First-principles data

* Ti5Ni6Cu (Immm): DFT (r2SCAN) density 6.974 g/cm³, mean distance to the nearest neighbour 2.492 Å, lattice constant a 4.164 Å, lattice constant b 6.048 Å, lattice constant c 12.39 Å, mean distance from the Ni site to its first shell of neighbours 2.728 Å
* gadolinium trihydride (P63/mmc): DFT-PBEsol lattice constant a 3.680 Å, lattice constant c 6.579 Å, density 6.897 g/cm³, mean distance to the nearest neighbour 2.074 Å, shortest distance from H to its first shell of neighbours 2.023 Å, longest distance from H to its first shell of neighbours 2.474 Å [experiment: a = 3.73, c = 6.71 Å (LaF3 type (tysonite)); GdH3 (hexagonal): density 6.57 g/cm³]
* La3Ni2 (I4/mmm): SevenNet-l3i5 (machine-learned potential) energy of formation -0.26 eV per atom
* ordered In0.5Al0.5O (Cm): hybrid DFT (HSE06) energy of formation -2.09 eV per atom
* TiTaFeCo (F-43m): r2SCAN+SOC net moment 0.46 μB per atom
* ordered Cd0.2Zn0.8Se0.6Te0.4 (Cm), -0.8% biaxial strain in the (001) plane: DFT (r2SCAN) energy relative to the unstrained cell 0.845 meV/atom, mean in-plane stress, positive in tension -0.656 GPa
* Co3CuInSb (P3m1): N12 density of states within about 0.2 eV of the Fermi level 0.734 states/eV per atom, spin polarisation near the Fermi level 20.06 %, largest spin moment on one atom 0.379 μB
* Ge2SiC (R3m): DFT (r2SCAN) volume 16.2 Å³ per atom
* C2H6I5SeTa (Cmc21): r2SCAN+D3(BJ) (remark: doubtful) hole mass (harmonic mean over directions) 1.629 m_e
* CuPt2AgAl4 (Pmmm): DFT-PBEsol calculated band gap 0.00 eV
* Co4CdIn3 (P4/mmm): DFT (r2SCAN) volume 14.6 Å³ per atom
* TlYbF3 (Pm-3m): HSE06+BSE binding energy of the lowest direct exciton 0.810 eV, energy of the lowest bright exciton 4.886 eV, onset of strong absorption (10 per μm) 4.668 eV, reflectance at 589 nm 9.284 %, refractive index at 589 nm 1.876